tetragonal Fe₃Co₃Ni₄ (space group #99), ε = +2% along [001], all other strain components zero | DFT-PBE | N(E) within ~0.2 eV of E_F: 0.830 states/eV per atom | spin polarisation near the Fermi level: -59.37 % | maximum spin magnetic moment on a single atom: 2.674 Bohr magnetons | strain energy E_s: 3.740 meV per atom | σ (uniaxial, tension positive): 5.518 GPa
orthorhombic Pb₂TiRuO₆ (space group #25), biaxial ε_∥ = +1.6%, (001) plane | AM05 (remark: doubtful: the k-mesh, or the interpolation on it, may be too coarse) | N(E) within ~0.2 eV of E_F: 0.388 states/eV per atom | spin polarisation near the Fermi level: 10.98 %
tetragonal TaTiN₂ (space group #123), biaxial ε_∥ = +0.8%, (001) plane | DFT-PBEsol | N(E) within ~0.2 eV of E_F: 0.414 states/eV per atom | mean carrier speed at the Fermi energy: 8.856 10⁵ m/s
tetragonal ordered Na₀.₅Li₀.₅FeP (space group #99), biaxial ε_∥ = -1%, (001) plane | DFT-PBEsol | N(E) within ~0.2 eV of E_F: 0.462 states/eV per atom | strain energy E_s: 1.744 meV per atom | mean in-plane stress (negative in compression): -1.844 GPa
rhombohedral PbSnPBi (space group #160) | revPBE | N(E) within ~0.2 eV of E_F: 0.440 states/eV per atom | mean carrier speed at the Fermi energy: 6.989 10⁵ m/s
rhombohedral SnPbGe₂ (space group #160) | DFT-PBE | N(E) within ~0.2 eV of E_F: 0.124 states/eV per atom
tetragonal Sr₂RuSnO₆ (space group #87) | DFT-PBE | N(E) within ~0.2 eV of E_F: 0.389 states/eV per atom | spin polarisation near the Fermi level: -99.78 % | maximum spin magnetic moment on a single atom: 1.077 Bohr magnetons
monoclinic TiMoS₃ (space group #11), biaxial ε_∥ = -2.25%, (001) plane | DFT-PBEsol | N(E) within ~0.2 eV of E_F: 0.325 states/eV per atom | strain energy E_s: 11.15 meV per atom | mean in-plane stress (negative in compression): -4.945 GPa